Computed values

rVV10 predicts that C16H22Br6F2P2Sn (P-1) has a compression modulus of 10 GPa.
PBEsol gives Os4O5 (Cmcm) (remark: without LO-TO splitting) a highest-frequency Γ mode without LO–TO splitting of 927 cm⁻¹.
N12 predicts that CaHf2Pt3 (P4/mmm) has a formation energy from the elements of -0.94 eV atom⁻¹.
vdW-DF3-opt1 predicts that Mn6O (P-31m) (uniaxial strain ∥ [11-20]: -0.75%) has a calculated energy gap of 0.00 eV.
r²SCAN gives MnFe (P6mm) (remark: doubtful: the cells may be in different spin or electronic states, so their differences needn't come from the stated change) a ΔE vs. P-3m1 order of -416.3 meV/atom.
PBEsol gives Pt4Cu3Ag2 (Imm2) a density of states within about 0.2 eV of the Fermi energy of 0.749 states/eV per atom.
r²SCAN gives LaTa2Fe3 (P4/mmm) (opposite spins on successive (100) layers) a net magnetic moment μ of 0.00 μB per atom.
GLLB-SC gives Cd3BeS2Te2 (Pm) a calculated min. direct gap of 1.084 eV.
PBEsol gives WS3 (P-421m) a formation energy from the elements of -0.05 eV atom⁻¹.
HSE06+D3(BJ) gives Sb8SeS5 (C2/m) a calculated energy gap of 0.00 eV.
PBEsol+SOC predicts that Rh2Pd2SbAs (P4mm) has a calculated energy gap of 0.00 eV.
HSE06 gives Ru2VO6 (P42/mnm) (remark: doubtful: it includes the strain energy of another functional's geometry) a formation energy from the elements of -1.42 eV atom⁻¹.
LDA predicts that Ir5Pt (P4/mmm) has a calculated energy gap of 0.00 eV.
SevenNet-l3i5+D3(BJ) (machine-learned potential) predicts that Mg3ZnSn2Si2O12 (P1) has a wavenumber of the lowest-lying optical phonon at the Brillouin zone centre (negative if imaginary) of 109.1 cm⁻¹.
r²SCAN predicts that Zn2TiO4 (P4322) (+1.5% biaxial strain parallel to (001), zero out-of-plane strain) has a strain energy per atom of 5.615 meV/atom and an average of the two in-plane principal stresses (tension taken as positive) of 5.525 GPa.
LDA gives C5H6N2O5 (P-1) (external pressure of 3 GPa) an electron effective mass m* of 3.00 mₑ.
r²SCAN gives Sc3AsS (P21/m) a density of states within about 0.2 eV of the Fermi energy of 0.544 states/eV per atom.
HISS gives Pd4Cu3Sn2 (C2/m) a density of states within about 0.2 eV of the Fermi energy of 0.206 states/eV per atom.
CHGNet 0.3.0 (machine-learned potential) predicts that Mg2In3MnS8 (R-3m) (external pressure of 1 GPa) has a volume of 21.8 Å³ per atom.
r²SCAN predicts that HfZrB4 (P6/mmm) (-1% (10-10) biaxial strain) has a volume of 9.9 Å³ per atom.
MACE-MPA-0 (machine-learned potential) predicts that BaCa2Cu2Si2 (R-3m) (remark: without LO-TO splitting) has a highest-frequency Γ mode without LO–TO splitting of 210 cm⁻¹.
PBEsol predicts that HfTiGe (P4/nmm) (+3% (110) biaxial strain) has a density of states within about 0.2 eV of the Fermi energy of 0.774 states/eV per atom, a strain energy per atom of 28.19 meV/atom and an average of the two in-plane principal stresses (tension taken as positive) of 8.498 GPa.
AM05 gives NiCuIr (Imma) (external pressure of 4.5 GPa) a net magnetic moment μ of 0.18 μB per atom.
HSE06 predicts that La4Ru4AlGa (C2) has a formation energy from the elements of -0.48 eV atom⁻¹.